DFT results

- Li<sub>4</sub>MnZr<sub>2</sub>Br<sub>12</sub> (lithium manganese zirconium bromide) (C2/m, no. 12): a learned potential, at 300 K with vibrations, on a structure that the potential relaxed and DFT didn't volume at 300 K with vibrations by a learned potential 26.06 Å³ per atom